{"formula": "P2S2Se", "sg": "R-3m", "xc": "HLE17", "electron effective mass [m_0]": 0.20}
{"formula": "Ti3TaCo4Ga4", "sg": "Pmm2", "xc": "PBEsol", "density [g/cm³]": 8.690, "average nearest-neighbour interatomic distance [Å]": 2.599, "a [Å]": 3.640, "cell parameter along the b axis [Å]": 3.729, "unit-cell parameter c [Å]": 11.81, "mean bond length between the Ga site and its 12 nearest neighbours [Å]": 2.670}